[PET-OMat-S (machine-learned potential)] La2PdNiSi4 [Amm2]: formation enthalpy = -0.7 eV atom⁻¹
[vdW-DF-cx] MgNi2Si [P63/mmc] (remark: doubtful: it includes the strain energy of another functional's geometry): formation enthalpy = -0.4 eV atom⁻¹
[SevenNet-0+D3(BJ) (machine-learned potential)] CdZn4Se5 [I-4m2]: formation enthalpy = -0.7 eV atom⁻¹
[PBEsol+D3(BJ)] NaO (sodium peroxide) [P63/mmc] (remark: doubtful: it includes the strain energy of another functional's geometry): formation enthalpy = -0.5 eV atom⁻¹ [measured: Na2O2 (P-62m): formation enthalpy -510.9 kJ/mol (298 K)]
[r²SCAN+rVV10] Sb2Te3 (antimony tritelluride) [R-3m] (remark: doubtful: it includes the strain energy of another functional's geometry): formation enthalpy = -0.1 eV atom⁻¹ [measured: formation enthalpy -56.5 kJ/mol (rhombohedral, 298 K)]
[PBEsol] Li2ScTa [Pmm2]: formation enthalpy = 0.4 eV atom⁻¹
[PBE] Mo3VS5Se3 [P3m1] (remark: doubtful: it includes the strain energy of another functional's geometry): formation enthalpy = -0.8 eV atom⁻¹
[PBE] Pb3Zn3S2Se4 [P4mm]: formation enthalpy = -0.4 eV atom⁻¹
[PBEsol] Cs2NaI3 [P-3m1]: formation enthalpy = -1.6 eV atom⁻¹
[PBE] Cs2PdAuF6 [Fm-3m]: formation enthalpy = -1.8 eV atom⁻¹
[RPBE] CdBeSSe [P3m1]: formation enthalpy = -0.5 eV atom⁻¹
[PBE] LiCrAsBr [P3m1]: formation enthalpy = -0.6 eV atom⁻¹
[MACE-MPA-0 (machine-learned potential)] TiHf2NbS8 [Cmm2]: formation enthalpy = -1.2 eV atom⁻¹
[PBE+D3(BJ)] ordered InCl0.25I0.75 [P3m1]: formation enthalpy = -0.6 eV atom⁻¹
[PBEsol] TlGeI3 [R3m]: formation enthalpy = -0.6 eV atom⁻¹
[vdW-DF] SnMoS4 [P2/m]: formation enthalpy = -0.6 eV atom⁻¹
[PET-OMat-S (machine-learned potential)] CuFeSeTe [R3m]: formation enthalpy = 0.1 eV atom⁻¹
[MACE-MPA-0 (machine-learned potential)] CoNi2Cu [P2/m]: formation enthalpy = 0.1 eV atom⁻¹
[LDA] GeSb2STe3 [Imm2] (remark: doubtful: it includes the strain energy of another functional's geometry): formation enthalpy = 0.0 eV atom⁻¹
[PBE] TiNbCo4 [Pmma] (remark: doubtful: it includes the strain energy of another functional's geometry): formation enthalpy = -0.2 eV atom⁻¹
[SCAN] TaMoCo6 [P-6m2]: formation enthalpy = 0.0 eV atom⁻¹
[revPBE] TaW2Mo2C5 [P3m1], ordered, space group P3m1, 7% unlike pairs (remark: doubtful: it includes the strain energy of another functional's geometry): formation enthalpy = -0.2 eV atom⁻¹
[r2SCAN] CaPd2Cd [Fm-3m]: formation enthalpy = -0.6 eV atom⁻¹
[PBEsol] MgZr2O5 [Cmcm]: formation enthalpy = -3.3 eV atom⁻¹
[MACE-MPA-0 (machine-learned potential)] GaS (gallium(II) sulfide), 2D sheet: formation enthalpy = -0.7 eV atom⁻¹
[PBEsol] CaS3 (calcium trisulfide) [Pmm2]: formation enthalpy = -0.9 eV atom⁻¹
[PET-MAD-S 1.6 (machine-learned potential)] CdRuP2 [R3m]: formation enthalpy = 0.0 eV atom⁻¹
[PBEsol] Al3PAs2 [Cmc21]: formation enthalpy = -0.5 eV atom⁻¹
[BLYP+D3] Sr2BrI3 [P3m1]: formation enthalpy = -2.4 eV atom⁻¹
[LAK] HfWNb2Si4 [Pm] (remark: doubtful: it includes the strain energy of another functional's geometry): formation enthalpy = -0.4 eV atom⁻¹
[PBE] ZrTiVN3 [P-3m1], P-3m1 order with 0% unlike pairs: formation enthalpy = -1.4 eV atom⁻¹
[LDA] Li2PtH4 [I4/mmm]: formation enthalpy = -0.5 eV atom⁻¹